Simulation summary

Task: estimate the optB88-vdW result for tetragonal PbGa₂PdCa (I4mm).
Answer: B0 50 GPa

Q: What does GGA-PBEsol give for tetragonal HgSr₂O₃ (I4/mmm)?
A: The lowest q = 0 optical phonon frequency ν_opt (minus sign if imaginary) is 63.13 cm^-1.

Q: What does HISS+SOC give for orthorhombic CuPt₂Ta (Pmmm)?
A: The volume per atom is 14.7 Å³/atom.

Task: estimate the GGA-PBEsol result for tetragonal GaHfS (P4/nmm).
Answer: formation energy from the elements -1.10 eV/atom

Q: What does GGA-PBEsol give for cubic AlNi₂Mg (Fm3̄m)?
A: The calculated VBM–CBM gap is 0.00 eV.

Q: What does r²SCAN give for BeZnB (F-43m)?
A: The calculated VBM–CBM gap is 0.00 eV.

Task: estimate the GGA-PBEsol result for MgSnF6 (Fm-3m) (remark: without LO-TO splitting).
Answer: highest Γ-point phonon frequency 644 cm^-1

Q: What does r²SCAN give for cubic NbAlBa₂O₆ (Fm3̄m) (remark: doubtful)?
A: The electron effective mass m* is 1.08 m₀.

Q: What does SevenNet-l3i5 (machine-learned potential) give for monoclinic Au₂RbK₃P₂ (Pm)?
A: The Debye temperature from elastic constants is 137.7 K.

Task: estimate the PET-OMat-S (machine-learned potential) result for TiNb2 (P63/mmc).
Answer: volume per atom 18.2 Å³/atom

Q: What does HSE give for monoclinic Ni₄MoNbSi₆ (Pm)?
A: The formation energy from the elements is -0.30 eV/atom.

Task: estimate the r2SCAN+D3(BJ) result for hexagonal ReWS₄ (P6̄m2).
Answer: calculated VBM–CBM gap 0.00 eV